With r2SCAN+rVV10 on rescaled r2SCAN geometries, we obtain for interstitial H in TaSi2 in P6222 (under 1 bar of H2, if no compound forms) (remark: not checked against measurements) a base-10 logarithm of the solid solubility of hydrogen at 100 °C in atoms per matrix atom of -17.0, a base-10 logarithm of the solid solubility of hydrogen at 400 °C in atoms per matrix atom of -11.0 and a base-10 logarithm of the solid solubility of hydrogen at 800 °C in atoms per matrix atom of -8.3.